DFT results

Calculations on barium copper oxide (Ba₂Cu₂O₅) in Pna2₁, #33 with DFT-r2SCAN yield a second-order elastic constant C44 of 14.6 GPa, a second-order elastic constant C55 of 35.0 GPa and a second-order elastic constant C66 of 14.5 GPa.

With r2SCAN+rVV10, we obtain for palladium selenite in P2₁/m, #11 a frequency-pressure slope of the highest phonon mode of -2.4 cm-1/GPa, a −d ln ω_max/d ln V of -0.09, a minimum mode Grüneisen parameter for frequencies at or above 50 cm-1 of -0.12 and a B0 of 29 GPa.

With DFT-r2SCAN, we obtain for indium niobate in Pnc2, #30 (at T = 600 K) a median mean free path of heat carriers of 16 nm, a median phonon group velocity (heat-carrying modes) of 3.0 km s⁻¹ and a κ-weighted median phonon relaxation time of 4.8 ps.

With r2SCAN+SOC, we obtain for holes in C14H8Ag2N8 in P-1 a 900 K Seebeck coefficient when doped to 1e+18 carriers per cubic centimeter of 781 μV/K, a 900 K Seebeck coefficient when doped to 1e+19 carriers per cubic centimeter of 582 μV/K, a 900 K Seebeck coefficient when doped to 1e+20 carriers per cubic centimeter of 384 μV/K and a 900 K Seebeck coefficient when doped to 1e+21 carriers per cubic centimeter of 182 μV/K.